Computed values

We ran r2SCAN+rVV10 on a free-standing (111) film of 5 cation layers cut from cubic P-43m ZrO2 (with 1 HF taken up on each face per 45 Å² cell) (remark: not checked against measurements) and found that its total energy of the corresponding bulk phase relative to the bulk m-phase (P21/c) is 88.4 meV per cation. When a slab model of the tetragonal HfO2 (110) surface (P42/nmc, free-standing, 4 cation layers) (indexed on a 3.6 × 3.6 × 5.2 Å cell, bare, held to its symmetry) is calculated with one-shot HSE06 on r2SCAN+rVV10 orbitals and geometries (remark: not checked against measurements), the total energy of the corresponding bulk phase relative to the bulk m-phase (P21/c) is 155.5 meV per cation. When a free-standing (001) film of 6 cation layers cut from tetragonal (P42/nmc) Hf0.5Zr0.5O2 (indexed on a 3.6 × 3.6 × 5.2 Å cell, Hf and Zr in alternate planes, with 2 × (O replaced by NH) on each face per 26 Å² cell) is calculated with HSE06 on r2SCAN+rVV10 geometries (remark: not checked against measurements), the total energy of the corresponding bulk phase relative to the bulk m-phase (P21/c) is 124.3 meV per cation.